DFT results

[HSE06] Zr2MoAg (P4/mmm): DOS near EF (about ±0.2 eV) = 0.578 states/eV per atom, mean Fermi velocity ⟨vF⟩ = 5.468 10⁵ m/s
[PET-OMat-S (machine-learned potential)] BaNb₂O₆ (Pmma), biaxially strained by +2.4% in the (001) plane: strain energy Es = 14.01 meV/atom, average in-plane stress (σxx + σyy)/2 (tensile > 0) = 6.011 GPa
[r2SCAN] WPd₂Cu (Fmmm): cell volume per atom = 14 Å³ per atom
[HSE06] Mn2SeTe (Pmmn), +3% biaxial strain in the (001) plane (remark: not the ground state): largest on-site spin moment = 4.579 μB